First-principles data

| Formula | Symmetry | Case | measured | Method | Remark | Result |
|---|---|---|---|---|---|---|
| bcc tantalum | - | (111) face, 10.4 Å film | Ta (bcc, Im-3m): mean surface energy 2.8 J/m² | PET-OMAD-S (machine-learned potential) | - | γ$_{surf}$ 2.85 J/m2 |
| cubic ordered Hf$_{0.75}$Zr$_{0.25}$N | Pm$\bar{3}$m | O-on-N substitution (next to 4 Hf and 2 Zr), 1 in 16 | - | AM05 | doubtful: it includes the strain energy of another functional's geometry | substitutional energy -0.81 eV |
| Nb2WCN2 | Amm2 | - | - | PBE | - | mean density of states in a window of roughly ±0.2 eV centred on E$_F$ 0.120 states/eV per atom |
| trigonal ordered GaTe$_{0.5}$Se$_{0.25}$S$_{0.25}$ | P3m1 | P-on-S substitution, 1 in 4 | - | LDA | doubtful: it includes the strain energy of another functional's geometry | substitutional energy 1.36 eV |
| C40 niobium digermanide | - | - | - | SCAN | - | mean density of states in a window of roughly ±0.4 eV centred on E$_F$ 0.351 states/eV per atom |
| rhombohedral InGaO$_3$ | R32 | - | - | PBE | - | incompressibility 172 GPa |
| monoclinic HfScW$_2$VMo | Cm | - | - | PET-MAD-S 1.6 (machine-learned potential) | - | average volume per atom 17.7 A^3/atom |
| Ge$_3$AsP$_2$ | - | 2D sheet | - | r²SCAN | doubtful: it includes the strain energy of another functional's geometry | E$_f$ -0.01 eV/atom |
| monoclinic ordered TiSi$_{0.5}$Ge$_{0.5}$ | C2/m | (010) face, 3.6 Å film | - | r²SCAN | - | average nearest-neighbor distance ⟨d$_{NN}$⟩ 2.609 Å; film thickness (nucleus to nucleus) 2.260 Å; minimum distance between any two atoms 2.536 Å |
| rhombohedral ordered AgTa$_{0.5}$Nb$_{0.5}$O$_3$ | R$\bar{3}$ | - | - | PBEsol | - | E$_f$ -1.99 eV/atom |
| 3R-molybdenum diselenide | R3m | - | - | GFN1-xTB (tight binding) | doubtful: it relaxed to a cell whose proportions differ from the given one's by over 8% | average volume per atom 20.2 A^3/atom |
| K4HgAsP | R3m | - | - | PET-MAD-S 1.6 (machine-learned potential) | - | incompressibility 17 GPa |
| orthorhombic ordered Zr$_{0.5}$Ti$_{0.5}$PtSi | Pmn2$_1$ | (100) face, 7.7 Å film | - | vdW-DF-C09 | - | workfunction 4.34 eV |
| orthorhombic InGaAlAs$_3$ | Imm2 | - | - | PET-OMAD-S (machine-learned potential) | - | average volume per atom 24.5 A^3/atom |
| rhombohedral Zr$_2$CN | R$\bar{3}$m | - | - | PBE | - | unit-cell edge length a 3.284 Å; unit cell dimension c 16.10 Å; ρ$_{calc}$ 6.903 g/cm3; average nearest-neighbor distance ⟨d$_{NN}$⟩ 2.319 Å; minimum distance between any two atoms 2.315 Å |
| orthorhombic MnFeB$_2$ | Pmn2$_1$ | (100) face, 4.4 Å film | - | MACE-MPA-0 (machine-learned potential) | - | γ$_{surf}$ 2.84 J/m2 |
| rock-salt magnesium oxide | - | neutral Mg vacancy defect, 54-atom cell | - | PBE | - | net spin magnetization integrated over the cell 1.999 μ_B; largest on-site spin moment 0.176 μ_B |
| rhombohedral BiSbSe$_3$ | R3m | - | - | rev-vdW-DF2 | - | average volume per atom 28.7 A^3/atom |
| orthorhombic ordered AlP$_{0.6}$As$_{0.4}$ | Imm2 | (100) face, 7.9 Å film | - | PET-OMat-S (machine-learned potential) | - | γ$_{surf}$ 0.80 J/m2 |
| trigonal Pb$_3$S$_2$Se | P$\bar{3}$m1 | (11$\bar{2}$0) face, 6.3 Å film | - | PBE | - | γ$_{surf}$ 0.55 J/m2 |
| Cd2ZnS2Se | I-4m2 | (100) surface, 4.1 Å film | - | HSE06@PBE | - | computed band gap 2.87 eV |
| orthorhombic ordered W$_{0.5}$Mo$_{0.5}$N | Imm2 | (100) face, 4.3 Å film | - | PBE | - | workfunction 4.29 eV |
| tetragonal ordered Ga$_{0.2}$Al$_{0.8}$P | I$\bar{4}$ | (100) face, 8.7 Å film | - | PBE | - | computed band gap 0.72 eV |
| rhombohedral PdNiSi$_4$ | R$\bar{3}$m | neutral Si-on-Pd antisite, 24-atom cell, from the pure elements | - | PET-OMat-S (machine-learned potential) | doubtful: it relaxed to a cell whose proportions differ from the given one's by over 8% | energy of formation 1.95 eV |